Q: What does HSE06 on r2SCAN geometries give for a Ga atom (bonded to 4 O; 3.62 Å from the defect) at an O vacancy (charge +2; the missing O was bonded to 3 Ga; nearest metals Ga at 2.0 Å, Ga at 2.1 Å, Ga at 2.7 Å, Ga at 2.9 Å and Ga at 3.3 Å) in amorphous gallium zinc oxide with an atomic Ga:Zn ratio of 5:1 (remark: such values missed their lab check; a learned potential made the glass; includes a lasting rearrangement of the glass)?
A: The ⁷¹Ga C_Q is 21.3 MHz.

Q: What does LAK on r2SCAN geometries give for a Ga atom (bonded to 4 O at 1.83 to 1.88 Å) in amorphous Ga$_{2}$O$_{3}$ (defect-free, quenched sample 8) (remark: such values missed their lab check; a learned potential made the glass)?
A: The ⁷¹Ga C_Q is -13.3 MHz.

Q: What does r2SCAN with semicore states give for a Ga atom (bonded to 4 O at 1.80 to 1.91 Å) in amorphous gallium zinc oxide with an atomic Ga:Zn ratio of 2:1 (defect-free, quenched sample 4) (remark: such values missed their lab check; a learned potential made the glass)?
A: The ⁷¹Ga C_Q is 18.6 MHz.

Q: What does r2SCAN give for a Ga atom (bonded to 4 O; to 5 O without the defect; 2.19 Å from the defect) at an O vacancy with one H 4.1 Å away (charge +1; as H on metal; the missing O was bonded to 3 Ga; the metals nearest to the vacant site are Ga at 2.2 Å, Ga at 2.6 Å, Ga at 2.9 Å, Ga at 3.1 Å and Ga at 3.1 Å) in amorphous indium gallium oxide with an atomic In:Ga ratio of 1:5 (remark: such values missed their lab check; a learned potential made the glass)?
A: The ⁷¹Ga C_Q is -16.0 MHz and the EFG asymmetry parameter η is 0.41.